Relaxed structures from a DFT study of a Si vacancy near the interface of pseudomorphic Si0.5Ge0.5 on Si(001)

They can include metastable forms and reference structures, such as a clean host or a free molecule. Learned potentials proposed many of the starting structures, and made any amorphous part.

A periodic cell (Ge60Si179, charge -1, net moment 1 μB), relaxed in r2SCAN:
239
Lattice="12.174 0 0 0 12.174 0 0 0 33.1968" pbc="T T T"
Ge 7.908 0.598 0.695
Si 11.588 1.82 0.681
Si 3.04 3.022 0.737
Si 6.672 4.266 0.677
Ge 10.342 5.474 0.677
Ge 1.832 6.671 0.725
Si 5.463 7.966 0.694
Ge 9.117 9.166 0.708
Ge 0.625 10.311 0.705
Si 4.265 11.572 0.729
Ge 0.023 0.022 2.116
Si 3.65 1.207 2.117
Ge 7.249 2.454 2.114
Ge 10.995 3.63 2.107
Si 2.413 4.817 2.119
Ge 6.073 6.111 2.059
Ge 9.783 7.32 2.136
Si 1.226 8.498 2.131
Si 4.891 9.764 2.102
Si 8.48 10.965 2.131
Si 1.861 0.614 3.52
Si 5.443 1.793 3.522
Ge 9.125 3.044 3.526
Si 0.624 4.26 3.527
Ge 4.229 5.477 3.506
Ge 7.896 6.732 3.532
Si 11.633 7.882 3.525
Ge 3.055 9.15 3.514
Si 6.681 10.365 3.515
Ge 10.316 11.56 3.514
Si 6.079 0 4.905
Ge 1.222 2.429 4.947
Ge 4.861 3.62 4.948
Si 0.022 6.067 4.894
Si 3.646 7.307 4.906
Si 7.283 8.566 4.902
Ge 10.99 9.704 4.912
Si 2.464 11.005 4.911
Ge 9.722 1.214 4.996
Ge 8.495 4.875 4.968
Si 7.848 0.619 6.333
Ge 1.843 6.662 6.317
Ge 5.472 7.907 6.295
Ge 9.119 9.094 6.327
Ge 0.643 10.42 6.338
Si 4.264 11.598 6.283
Si 11.574 1.818 6.378
Si 3.035 3.056 6.368
Si 6.684 4.221 6.358
Ge 10.391 5.48 6.352
Ge 3.656 1.216 7.749
Si 7.261 2.417 7.723
Si 10.989 3.628 7.729
Ge 1.203 8.526 7.741
Ge 4.852 9.78 7.706
Ge 8.548 10.991 7.729
Si 0.006 0.041 7.787
Si 2.462 4.851 7.751
Ge 6.081 6.054 7.756
Si 9.718 7.282 7.761
Ge 9.127 3.019 9.083
Si 7.92 6.696 9.127
Si 10.38 11.553 9.145
Si 1.818 0.621 9.165
Si 5.483 1.865 9.151
Ge 0.628 4.24 9.159
Si 4.245 5.444 9.154
Ge 11.525 7.906 9.182
Ge 3.034 9.154 9.183
Ge 6.699 10.371 9.156
Si 4.834 3.642 10.541
Ge 8.514 4.874 10.521
Si 2.403 10.999 10.541
Ge 6.106 0.064 10.582
Ge 9.738 1.187 10.556
Si 1.264 2.418 10.575
Si 0.034 6.079 10.562
Ge 3.661 7.264 10.582
Ge 7.314 8.5 10.569
Si 10.917 9.757 10.555
Ge 10.373 5.495 11.946
Ge 0.586 10.365 11.941
Si 7.936 0.621 12.012
Ge 11.604 1.811 11.975
Si 3.05 3.049 11.963
Ge 6.668 4.221 11.958
Si 1.821 6.638 11.966
Si 5.49 7.887 11.971
Si 9.128 9.186 11.961
Ge 4.213 11.604 11.958
Ge 1.218 8.481 13.344
Ge 4.883 9.727 13.347
Si 3.646 1.261 13.359
Si 7.336 2.425 13.383
Ge 10.961 3.662 13.414
Si 2.431 4.85 13.366
Ge 6.059 6.08 13.41
Ge 9.697 7.343 13.366
Si 8.56 10.981 13.361
Si 12.159 12.155 13.389
Ge 1.824 0.62 14.749
Ge 5.483 1.834 14.777
Si 9.107 3.064 14.785
Si 0.636 4.281 14.772
Si 4.212 5.458 14.789
Si 7.912 6.662 14.785
Ge 11.545 7.942 14.813
Ge 3.056 9.079 14.8
Ge 6.734 10.379 14.771
Si 10.36 11.557 14.761
Si 6.085 0.005 16.196
Ge 9.732 1.216 16.166
Ge 1.221 2.471 16.2
Si 4.864 3.68 16.171
Si 8.515 4.866 16.17
Ge 0.012 6.07 16.22
Si 3.658 7.252 16.201
Ge 7.318 8.487 16.186
Si 10.945 9.784 16.194
Ge 2.436 10.956 16.208
Si 6.688 4.266 17.535
Si 7.896 0.601 17.564
Si 11.561 1.827 17.593
Si 3.085 3.058 17.57
Si 10.314 5.449 17.581
Si 1.856 6.707 17.605
Si 5.461 7.899 17.566
Si 9.15 9.14 17.566
Si 0.575 10.361 17.588
Si 4.284 11.571 17.575
Si 3.7 1.238 18.927
Si 7.241 2.423 18.91
Si 2.447 4.862 18.946
Si 6.089 6.081 18.922
Si 9.746 7.308 18.925
Si 1.24 8.551 18.95
Si 4.928 9.752 18.924
Si 8.482 10.939 18.924
Si 12.168 0.008 18.969
Si 10.916 3.628 18.958
Si 1.872 0.611 20.286
Si 5.538 1.629 20.333
Si 9.056 3.011 20.291
Si 0.595 4.246 20.287
Si 4.283 5.442 20.303
Si 7.903 6.735 20.286
Si 11.579 7.92 20.289
Si 3.102 9.169 20.29
Si 6.644 10.547 20.331
Si 10.297 11.572 20.291
Si 1.146 2.398 21.647
Si 4.873 3.545 21.599
Si 8.485 4.872 21.633
Si 0.003 6.084 21.644
Si 3.688 7.311 21.634
Si 7.306 8.628 21.591
Si 11.022 9.775 21.643
Si 9.45 1.126 21.671
Si 2.712 11.054 21.669
Si 7.437 0.443 23.001
Si 11.413 1.773 22.969
Si 3.019 3.018 22.986
Si 6.657 4.233 22.994
Si 10.329 5.471 22.986
Si 1.847 6.703 22.987
Si 5.52 7.945 22.989
Si 9.152 9.156 22.986
Si 0.752 10.404 22.967
Si 4.726 11.731 23.005
Si 12.168 0.001 24.334
Si 7.247 2.392 24.35
Si 10.927 3.633 24.338
Si 2.437 4.862 24.339
Si 6.086 6.089 24.338
Si 9.737 7.311 24.339
Si 1.243 8.544 24.336
Si 4.925 9.781 24.348
Si 3.698 1.219 24.355
Si 8.469 10.956 24.354
Si 1.834 0.613 25.686
Si 9.104 3.013 25.694
Si 0.598 4.255 25.689
Si 4.26 5.486 25.706
Si 7.914 6.686 25.707
Si 11.572 7.925 25.69
Si 3.068 9.159 25.689
Si 10.331 11.565 25.689
Si 5.457 1.865 25.768
Si 6.713 10.307 25.77
Si 6.084 -0.001 27.079
Si 9.739 1.21 27.069
Si 1.226 2.441 27.056
Si 4.861 3.685 27.109
Si 8.513 4.851 27.061
Si 12.172 6.09 27.053
Si 3.655 7.319 27.055
Si 7.312 8.486 27.109
Si 10.943 9.74 27.059
Si 2.432 10.967 27.058
Si 7.911 0.605 28.436
Si 11.574 1.827 28.421
Si 3.033 3.057 28.444
Si 10.345 5.472 28.418
Si 1.826 6.706 28.418
Si 5.469 7.896 28.443
Si 9.136 9.121 28.447
Si 0.604 10.354 28.416
Si 4.254 11.569 28.432
Si 6.7 4.266 28.453
Si 0.011 0.004 29.788
Si 3.646 1.222 29.794
Si 7.301 2.428 29.804
Si 10.962 3.651 29.788
Si 2.431 4.886 29.797
Si 6.079 6.082 29.813
Si 9.738 7.291 29.797
Si 1.214 8.532 29.783
Si 4.863 9.735 29.785
Si 8.52 10.957 29.8
Si 11.565 7.914 31.144
Si 10.357 11.573 31.146
Si 1.833 0.606 31.167
Si 5.465 1.828 31.165
Si 9.135 3.038 31.153
Si 0.614 4.259 31.155
Si 4.254 5.477 31.175
Si 7.903 6.698 31.164
Si 3.043 9.132 31.152
Si 6.683 10.348 31.15
Si 9.768 1.222 32.518
Si 1.234 2.436 32.53
Si 4.843 3.645 32.542
Si 8.488 4.854 32.507
Si 0.005 6.091 32.493
Si 3.665 7.32 32.524
Si 7.28 8.526 32.516
Si 10.956 9.745 32.496
Si 2.469 10.957 32.527
Si 6.055 12.164 32.514

A periodic cell (Ge60Si179, charge -1, net moment 1 μB), relaxed in r2SCAN:
239
Lattice="12.174 0 0 0 12.174 0 0 0 33.1968" pbc="T T T"
Ge 7.896 0.6 0.69
Si 11.577 1.822 0.675
Si 3.032 3.027 0.724
Si 6.662 4.272 0.666
Ge 10.332 5.477 0.662
Ge 1.818 6.675 0.706
Si 5.446 7.972 0.677
Ge 9.101 9.167 0.698
Ge 0.613 10.313 0.696
Si 4.253 11.576 0.721
Ge 6.063 6.117 2.048
Ge 0.016 0.024 2.112
Si 3.644 1.213 2.11
Ge 7.242 2.46 2.107
Ge 10.987 3.634 2.099
Si 2.404 4.822 2.108
Ge 9.776 7.322 2.127
Si 1.218 8.499 2.122
Si 4.882 9.767 2.094
Si 8.471 10.966 2.127
Si 1.857 0.615 3.516
Si 5.439 1.794 3.519
Ge 9.12 3.045 3.523
Si 0.62 4.26 3.522
Ge 4.223 5.477 3.499
Ge 7.89 6.732 3.526
Si 11.628 7.88 3.519
Ge 3.05 9.148 3.511
Si 6.675 10.363 3.513
Ge 10.312 11.557 3.512
Si 6.078 0 4.905
Ge 1.221 2.429 4.947
Ge 4.861 3.622 4.947
Si 0.021 6.067 4.894
Si 3.646 7.305 4.907
Si 7.284 8.564 4.902
Ge 10.99 9.701 4.912
Si 2.464 11.004 4.909
Ge 9.722 1.214 4.996
Ge 8.494 4.876 4.968
Si 7.851 0.614 6.336
Ge 1.845 6.658 6.32
Ge 5.476 7.9 6.3
Ge 9.122 9.087 6.332
Ge 0.645 10.415 6.342
Si 4.266 11.594 6.285
Si 11.576 1.815 6.382
Si 3.037 3.055 6.371
Si 6.687 4.218 6.361
Ge 10.394 5.476 6.356
Si 7.27 2.413 7.728
Si 10.997 3.625 7.738
Ge 1.209 8.52 7.75
Ge 4.857 9.774 7.711
Ge 8.554 10.985 7.735
Si 0.012 0.036 7.793
Ge 3.663 1.215 7.752
Si 2.469 4.848 7.758
Ge 6.092 6.049 7.768
Si 9.726 7.277 7.771
Ge 9.138 3.011 9.095
Si 7.935 6.684 9.144
Si 1.828 0.616 9.17
Si 5.493 1.858 9.157
Ge 0.638 4.236 9.173
Si 4.254 5.438 9.165
Ge 11.535 7.897 9.198
Ge 3.043 9.146 9.193
Ge 6.707 10.36 9.164
Si 10.389 11.543 9.155
Ge 8.538 4.861 10.546
Si 2.416 10.996 10.55
Ge 6.12 0.056 10.588
Ge 9.753 1.177 10.569
Si 1.279 2.41 10.587
Si 4.851 3.635 10.551
Si 0.051 6.072 10.586
Ge 3.673 7.257 10.601
Ge 7.324 8.489 10.584
Si 10.928 9.749 10.573
Si 7.95 0.608 12.024
Ge 11.623 1.795 11.991
Si 3.071 3.037 11.975
Ge 6.685 4.21 11.976
Ge 10.401 5.473 11.983
Si 1.838 6.633 11.996
Si 5.504 7.873 11.993
Si 9.138 9.172 11.979
Ge 0.603 10.362 11.955
Ge 4.231 11.594 11.967
Si 3.672 1.249 13.374
Si 7.353 2.41 13.399
Si 2.459 4.834 13.387
Ge 6.075 6.063 13.438
Ge 9.71 7.328 13.389
Ge 1.24 8.489 13.366
Ge 4.906 9.721 13.362
Si 8.575 10.971 13.378
Si 0.009 12.147 13.415
Ge 11.001 3.632 13.455
Ge 1.86 0.604 14.774
Ge 5.506 1.813 14.803
Si 9.125 3.044 14.804
Si 0.695 4.239 14.816
Si 4.234 5.428 14.827
Si 7.924 6.65 14.819
Ge 11.56 7.948 14.823
Ge 3.088 9.079 14.826
Ge 6.752 10.373 14.796
Si 10.375 11.55 14.779
Ge 9.747 1.203 16.194
Si 4.893 3.642 16.218
Si 8.534 4.843 16.194
Ge 0.041 6.063 16.197
Si 3.678 7.238 16.213
Ge 7.331 8.485 16.217
Si 10.947 9.782 16.219
Ge 2.482 10.956 16.25
Si 6.111 12.168 16.235
Ge 1.313 2.431 16.276
Si 7.914 0.589 17.614
Si 11.594 1.821 17.593
Si 6.713 4.236 17.577
Si 10.349 5.467 17.556
Si 1.872 6.674 17.596
Si 5.471 7.881 17.589
Si 9.145 9.164 17.613
Si 0.6 10.346 17.586
Si 4.337 11.552 17.648
Si 3.2 2.973 17.707
Si 10.999 3.671 18.916
Si 6.107 6.062 18.93
Si 9.752 7.303 18.918
Si 1.225 8.508 18.93
Si 0.028 0.001 18.952
Si 7.332 2.422 18.98
Si 2.49 4.844 18.954
Si 4.917 9.705 18.976
Si 8.446 10.945 19.013
Si 3.878 1.141 19.156
Si 1.882 0.585 20.312
Si 9.182 3.082 20.257
Si 0.641 4.259 20.286
Si 4.301 5.451 20.308
Si 7.92 6.704 20.277
Si 11.568 7.91 20.284
Si 3.045 9.121 20.284
Si 10.334 11.582 20.282
Si 6.591 10.456 20.448
Si 5.81 1.679 20.656
Si 9.691 1.245 21.613
Si 1.222 2.422 21.639
Si 8.521 4.882 21.635
Si 0.005 6.085 21.64
Si 3.659 7.29 21.644
Si 7.27 8.534 21.604
Si 10.935 9.746 21.631
Si 4.917 3.626 21.677
Si 2.459 10.932 21.675
Si 7.594 0.778 22.628
Si 4.401 11.554 22.837
Si 11.533 1.836 22.979
Si 3.053 3.028 23.001
Si 6.691 4.333 23.029
Si 10.337 5.506 22.991
Si 1.825 6.694 23
Si 5.47 7.932 22.999
Si 9.076 9.167 22.963
Si 0.59 10.346 22.986
Si 8.332 11.086 24.131
Si 12.136 0.007 24.33
Si 3.672 1.147 24.27
Si 7.266 2.447 24.289
Si 10.939 3.668 24.342
Si 2.427 4.86 24.35
Si 9.708 7.345 24.338
Si 1.192 8.524 24.349
Si 4.821 9.775 24.307
Si 6.068 6.135 24.375
Si 6.655 10.379 25.645
Si 10.217 11.612 25.58
Si 1.82 0.613 25.662
Si 5.449 1.831 25.665
Si 9.098 3.041 25.672
Si 0.591 4.272 25.705
Si 4.242 5.486 25.713
Si 7.901 6.724 25.716
Si 11.532 7.931 25.701
Si 3.021 9.14 25.689
Si 6.061 0.014 27.036
Si 9.704 1.223 27.036
Si 1.206 2.434 27.044
Si 8.495 4.869 27.047
Si 7.283 8.566 27.039
Si 10.877 9.79 26.996
Si 2.406 10.97 27.041
Si 4.851 3.646 27.051
Si 12.146 6.101 27.063
Si 3.623 7.318 27.058
Si 7.881 0.617 28.408
Si 11.545 1.826 28.398
Si 3.024 3.052 28.415
Si 6.674 4.261 28.416
Si 10.321 5.477 28.417
Si 1.8 6.712 28.423
Si 5.457 7.93 28.4
Si 9.1 9.155 28.412
Si 0.555 10.379 28.372
Si 4.235 11.578 28.404
Si 12.16 0.013 29.773
Si 3.632 1.225 29.777
Si 7.282 2.435 29.785
Si 10.941 3.65 29.774
Si 2.418 4.881 29.779
Si 6.063 6.097 29.766
Si 9.707 7.315 29.768
Si 1.176 8.556 29.755
Si 4.845 9.75 29.763
Si 8.498 10.977 29.783
Si 1.817 0.611 31.15
Si 9.116 3.04 31.141
Si 0.601 4.256 31.138
Si 4.244 5.49 31.147
Si 7.881 6.705 31.137
Si 11.537 7.926 31.124
Si 3.018 9.148 31.126
Si 6.664 10.358 31.135
Si 10.336 11.582 31.134
Si 5.449 1.834 31.151
Si 9.753 1.228 32.511
Si 1.221 2.438 32.52
Si 4.834 3.658 32.523
Si 8.473 4.863 32.489
Si 12.164 6.097 32.469
Si 3.646 7.33 32.498
Si 7.262 8.531 32.498
Si 10.938 9.752 32.486
Si 2.455 10.965 32.515
Si 6.042 12.172 32.505

A periodic cell (Ge60Si179, charge -1, net moment 1 μB), relaxed in r2SCAN:
239
Lattice="12.174 0 0 0 12.174 0 0 0 33.1968" pbc="T T T"
Ge 7.896 0.588 0.689
Si 11.577 1.808 0.67
Si 3.03 3.014 0.722
Si 6.663 4.259 0.67
Ge 10.333 5.462 0.663
Ge 1.821 6.661 0.704
Si 5.452 7.958 0.679
Ge 9.104 9.154 0.697
Ge 0.61 10.296 0.685
Si 4.251 11.565 0.717
Ge 0.016 0.009 2.104
Si 3.644 1.202 2.108
Ge 7.244 2.448 2.109
Ge 10.991 3.622 2.098
Si 2.407 4.811 2.107
Ge 6.067 6.106 2.051
Ge 9.779 7.311 2.127
Si 1.22 8.489 2.117
Si 4.884 9.758 2.091
Si 8.474 10.956 2.125
Si 1.855 0.608 3.512
Si 5.438 1.789 3.518
Ge 9.122 3.039 3.523
Si 0.621 4.255 3.521
Ge 4.223 5.473 3.499
Ge 7.893 6.728 3.527
Si 11.63 7.877 3.518
Ge 3.05 9.144 3.507
Si 6.675 10.36 3.511
Ge 10.313 11.553 3.509
Ge 1.224 2.425 4.944
Ge 4.862 3.619 4.946
Si 0.024 6.064 4.892
Si 3.647 7.304 4.904
Si 7.285 8.563 4.901
Ge 10.994 9.701 4.91
Si 2.466 11.002 4.907
Si 6.08 12.172 4.904
Ge 9.726 1.212 4.995
Ge 8.497 4.873 4.968
Si 7.852 0.618 6.335
Ge 1.845 6.662 6.319
Ge 5.475 7.904 6.296
Ge 9.123 9.092 6.329
Ge 0.647 10.421 6.341
Si 4.267 11.598 6.284
Si 11.578 1.818 6.382
Si 3.038 3.057 6.37
Si 6.688 4.221 6.36
Ge 10.396 5.48 6.355
Si 7.272 2.419 7.728
Si 11 3.631 7.737
Ge 1.211 8.527 7.747
Ge 4.859 9.781 7.709
Ge 8.558 10.992 7.733
Si 0.017 0.045 7.795
Ge 3.665 1.22 7.753
Si 2.47 4.854 7.757
Ge 6.091 6.055 7.763
Si 9.729 7.284 7.768
Ge 9.139 3.022 9.094
Si 7.933 6.697 9.137
Si 1.831 0.63 9.176
Si 5.494 1.871 9.158
Ge 0.639 4.247 9.173
Si 4.255 5.45 9.164
Ge 11.537 7.909 9.195
Ge 3.044 9.159 9.192
Ge 6.708 10.374 9.16
Si 10.392 11.555 9.154
Ge 8.535 4.878 10.538
Ge 6.123 0.071 10.589
Ge 9.757 1.192 10.569
Si 1.285 2.43 10.594
Si 4.851 3.65 10.553
Si 0.052 6.087 10.583
Ge 3.675 7.273 10.598
Ge 7.328 8.505 10.577
Si 10.933 9.763 10.571
Si 2.419 11.009 10.552
Si 7.953 0.629 12.024
Ge 11.626 1.816 11.993
Si 3.075 3.066 11.986
Ge 6.685 4.232 11.975
Ge 10.393 5.499 11.972
Si 1.839 6.651 11.992
Si 5.509 7.895 11.985
Si 9.14 9.194 11.973
Ge 0.605 10.377 11.958
Ge 4.233 11.616 11.969
Si 3.673 1.272 13.377
Si 7.357 2.434 13.397
Ge 10.992 3.663 13.441
Si 2.466 4.872 13.4
Ge 6.081 6.092 13.433
Ge 9.711 7.355 13.384
Ge 1.242 8.502 13.369
Ge 4.912 9.742 13.358
Si 8.581 10.993 13.375
Si 0.013 12.165 13.416
Ge 1.861 0.628 14.778
Ge 5.508 1.845 14.801
Si 9.126 3.073 14.803
Si 0.676 4.28 14.8
Si 4.247 5.485 14.838
Si 7.928 6.681 14.816
Ge 11.558 7.966 14.825
Ge 3.095 9.099 14.82
Ge 6.757 10.397 14.793
Si 10.378 11.573 14.78
Si 6.119 0.022 16.227
Ge 9.749 1.23 16.191
Ge 1.271 2.472 16.244
Si 4.894 3.686 16.204
Si 8.538 4.877 16.189
Ge 0.036 6.088 16.212
Ge 7.342 8.516 16.219
Si 10.964 9.806 16.218
Ge 2.493 10.97 16.243
Si 3.705 7.299 16.25
Si 7.918 0.619 17.609
Si 11.585 1.84 17.605
Si 3.142 3.051 17.636
Si 6.715 4.281 17.566
Si 10.345 5.469 17.58
Si 1.875 6.722 17.597
Si 5.506 7.97 17.646
Si 9.171 9.168 17.607
Si 0.616 10.369 17.589
Si 4.341 11.593 17.635
Si 2.46 4.886 18.943
Si 6.11 6.104 18.938
Si 9.772 7.317 18.932
Si 1.257 8.55 18.946
Si 0.042 0.018 18.956
Si 3.771 1.228 19.028
Si 7.309 2.457 18.957
Si 10.954 3.656 18.958
Si 8.539 10.979 18.986
Si 4.979 9.832 19.06
Si 1.881 0.625 20.302
Si 9.131 3.028 20.324
Si 0.623 4.266 20.289
Si 4.269 5.513 20.292
Si 7.934 6.718 20.289
Si 11.601 7.919 20.295
Si 3.089 9.179 20.31
Si 10.383 11.582 20.311
Si 5.603 1.806 20.46
Si 6.795 10.531 20.517
Si 1.215 2.435 21.645
Si 4.857 3.695 21.641
Si 8.507 4.876 21.649
Si 9.686 1.175 21.676
Si 0.009 6.086 21.651
Si 3.668 7.332 21.655
Si 7.347 8.544 21.661
Si 10.992 9.74 21.656
Si 2.535 11.006 21.68
Si 6.5 0.268 22.166
Si 11.54 1.799 22.978
Si 3.037 3.047 23.004
Si 6.666 4.277 23.008
Si 10.346 5.459 22.996
Si 1.834 6.702 23.003
Si 5.496 7.94 23.006
Si 9.164 9.123 23.035
Si 0.662 10.366 23.001
Si 4.389 11.637 23.05
Si 7.136 2.222 24.047
Si 8.4 11.06 24.106
Si 10.912 3.608 24.334
Si 3.598 1.219 24.387
Si 2.408 4.864 24.358
Si 6.067 6.101 24.362
Si 9.744 7.276 24.359
Si 1.213 8.522 24.36
Si 4.869 9.752 24.376
Si 12.132 12.159 24.353
Si 8.996 2.898 25.525
Si 10.224 11.541 25.593
Si 1.77 0.6 25.719
Si 5.458 1.823 25.673
Si 0.565 4.244 25.701
Si 4.239 5.471 25.714
Si 7.904 6.675 25.709
Si 11.555 7.903 25.714
Si 3.035 9.126 25.714
Si 6.739 10.347 25.655
Si 9.686 1.183 26.996
Si 8.472 4.765 26.968
Si 10.901 9.753 27.015
Si 6.074 12.156 27.023
Si 1.183 2.431 27.071
Si 4.856 3.635 27.056
Si 12.151 6.07 27.068
Si 3.63 7.295 27.072
Si 7.295 8.519 27.05
Si 2.41 10.951 27.065
Si 7.884 0.591 28.4
Si 11.511 1.808 28.389
Si 3.025 3.032 28.417
Si 6.681 4.234 28.412
Si 10.295 5.418 28.37
Si 1.803 6.683 28.431
Si 5.467 7.899 28.412
Si 9.111 9.118 28.416
Si 0.565 10.345 28.394
Si 4.253 11.557 28.404
Si 9.703 7.263 29.747
Si 3.637 1.204 29.775
Si 7.283 2.409 29.781
Si 10.929 3.628 29.769
Si 2.425 4.858 29.786
Si 6.072 6.068 29.771
Si 1.185 8.525 29.768
Si 4.852 9.726 29.766
Si 8.499 10.949 29.776
Si 12.152 12.169 29.764
Si 1.813 0.594 31.14
Si 9.11 3.022 31.142
Si 0.595 4.236 31.131
Si 7.885 6.682 31.139
Si 11.532 7.889 31.112
Si 3.026 9.125 31.131
Si 6.669 10.339 31.136
Si 10.334 11.56 31.131
Si 5.451 1.816 31.151
Si 4.251 5.466 31.152
Si 9.753 1.209 32.508
Si 1.221 2.422 32.514
Si 4.837 3.638 32.527
Si 8.474 4.844 32.493
Si 12.165 6.075 32.469
Si 3.655 7.311 32.502
Si 7.267 8.513 32.498
Si 10.935 9.725 32.473
Si 2.454 10.949 32.508
Si 6.043 12.155 32.504
